HSE06 run on an O vacancy near the interface of amorphous Al2O3 on bixbyite In2O3(001), 0.0 Å into the amorphous Al2O3 from interface 2, at a site bonded to 2 Al + 2 In (remark: one site in one model; one charge is only metastable; a nearby site is lower; a lower state of another sort isn't counted; includes a wider rearrangement of the stack; not converged with the cell's size; a lower structure may be missing; this method missed its lab check; includes rebonding) finished: vertical level above valence band of bixbyite In2O3 (charge +1 to +2) = 1.74 eV, reorganisation energy released in charge state +2 after vertical charge transition from +1 = 1.34 eV, ΔQ (+2/+1) = 11.3 amu^½ Å